Computed values

| Crystal | Symmetry | System | Functional | Remark | Surface formation energy [J/m^2] | experiment |
|---|---|---|---|---|---|---|
| Mg3RhCu2 | P4/mmm, #123 | (110)-oriented surface, 11.1 Å thick layer | PBEsol | - | 1.3 | - |
| Zr8Sn | I4/mmm, #139 | (110)-oriented surface, 20.4 Å thick layer | r2SCAN | - | 1.8 | - |
| Mg2Y3Ag | P4/mmm | (110) surface, 7.8 Å film | BLYP | doubtful: it includes the strain energy of another functional's geometry | 0.8 | - |
| Mg3PtAu2 | P4/mmm, #123 | (101)-oriented surface, 9.1 Å thick layer | r²SCAN+SOC | doubtful: it includes the strain energy of another functional's geometry | 1.3 | - |
| Ag2GeSSe2 | Cmc21 | (010) surface, 3.6 Å film | r2SCAN | - | 0.2 | - |
| wurtzite manganese(II) selenide | - | (10-10)-oriented surface, 3.6 Å thick layer | r²SCAN+SOC | not the ground state; doubtful: it includes the strain energy of another functional's geometry | 0.4 | - |
| YNiGeSi | Cmcm, #63 | (001)-oriented surface, 4.0 Å thick layer | PBEsol | - | 1.6 | - |
| Pt3Pd2Zn4 | P-3m1, #164 | (10-11)-oriented surface, 10.1 Å thick layer | vdW-DF3-opt2 | doubtful: it includes the strain energy of another functional's geometry | 1.7 | - |
| ZnAl3 | C2/m, #12 | (010)-oriented surface, 5.6 Å thick layer | vdW-DF3-opt1 | doubtful: it includes the strain energy of another functional's geometry | 1.0 | - |
| La4PdAg3 | P4/mmm | (110) surface, 13.2 Å film | PBEsol | - | 0.8 | - |
| CdHgZnSe3 | Cm, #8 | (010)-oriented surface, 8.4 Å thick layer | r2SCAN | - | 0.3 | - |
| hexagonal nickel nitride | - | (11-20)-oriented surface, 6.8 Å thick layer | PBEsol | - | 2.1 | - |
| CsPbTlCl6 | P312, #149 | (11-20)-oriented surface, 14.4 Å thick layer | PBEsol | - | 0.1 | - |
| aluminum oxide (Al2O3) | C2/c, #15 | (110)-oriented surface, 9.3 Å thick layer | LAK | doubtful: it includes the strain energy of another functional's geometry | 1.5 | Al2O3 (phase not stated): mean surface energy = 0.905 J/m² (polycrystal) |
| RbAlS2 | Ama2, #40 | (110)-oriented surface, 10.5 Å thick layer | PBEsol | - | 0.6 | - |
| Ca2GeS4 | Fddd, #70 | (001)-oriented surface, 3.8 Å thick layer | PBEsol | - | 0.4 | - |
| Ta4Nb3 | R-3m, #166 | (0001)-oriented surface, 19.8 Å thick layer | PBEsol | - | 2.9 | - |
| Sr2TeH2 | I4/mmm | (100) surface, 12.3 Å film | mBEEF | doubtful: it includes the strain energy of another functional's geometry | 0.8 | - |
| Nb2Co7 | C2/m, #12 | (001)-oriented surface, 17.5 Å thick layer | HSE06 | doubtful: it includes the strain energy of another functional's geometry | 2.2 | - |
| Pd4Ag3 | I4/mmm, #139 | (101)-oriented surface, 8.3 Å thick layer | PBEsol | - | 1.6 | - |
| aluminium niobate (AlNbO4) | I4_1md, #109 | (110)-oriented surface, 9.1 Å thick layer | r²SCAN+D3(BJ) | - | 1.3 | - |
| LaAuSn | F-43m, #216 | (110)-oriented surface, 9.7 Å thick layer | LDA | doubtful: it includes the strain energy of another functional's geometry | 1.2 | - |
| Zr3Au | P4/mmm, #123 | (110)-oriented surface, 11.3 Å thick layer | PET-OMAD-S (machine-learned potential) | - | 1.5 | - |
| Rh3CuZn2 | Cmmm, #65 | (010)-oriented surface, 12.6 Å thick layer | PBEsol | - | 2.0 | - |